Computed values

[HSE06@PBE] InBiS3, 2D sheet: calculated minimum direct band gap = 2.611 eV
[HSE] Pb2SbCl (P3m1): calculated minimum direct band gap = 0.879 eV
[GGA-PBEsol] SbS2 (C2/c): calculated minimum direct band gap = 0.583 eV
[GW (G0W0 from LDA)] rock-salt lead sulphide: calculated minimum direct band gap = 0.925 eV; vs measured: smallest direct gap 0.41 eV (rocksalt, 300 K, direct)
[HSE06@PBE] Al4P3N (P-43m): calculated minimum direct band gap = 1.391 eV
[GGA-PBE] Ti2PbBaO6 (Pmm2): calculated minimum direct band gap = 2.606 eV
[AM05] KRbAs2F12 (P-1), fixed CsKAs2F12 cell: calculated minimum direct band gap = 5.106 eV
[PBE0@PBE] ZnI2O6 (P21), +1.5% biaxial strain in the (001) plane, other dimensions held: calculated minimum direct band gap = 5.705 eV
[HSE06+D3(BJ)+SOC] SrCaPI (Pmm2): calculated minimum direct band gap = 1.869 eV
[r²SCAN] HfZr2TiO8 (P-42m), at 2.5 GPa: calculated minimum direct band gap = 3.886 eV
[GW (G0W0 from PBEsol)] rutile ZnF2 (P42/mnm), at 2.5 GPa: calculated minimum direct band gap = 7.173 eV; vs measured: ZnF2 (P42/mnm) at ambient pressure: band gap 7.0 eV
[PBE0@PBE] Ruddlesden-Popper dibarium stannate, under biaxial strain of +3% in the (110) plane: calculated minimum direct band gap = 4.997 eV
[GGA-PBE] yttrium orthochromite (R3c): calculated minimum direct band gap = 1.624 eV
[MS2] As2SiWO8 (Pm): calculated minimum direct band gap = 2.290 eV
[GW (G0W0 from PBE)] CuAu-ordered GaInP2 (P-4m2), at 1.5 GPa: calculated minimum direct band gap = 1.735 eV; vs measured: Ga0.5In0.5P (alloy, F-43m) at ambient pressure: band gap 1.9 eV (298 K, direct, random alloy (disordered Ga/In))
[PBE+D3(BJ)] MgSnO2 (P4mm): calculated minimum direct band gap = 1.921 eV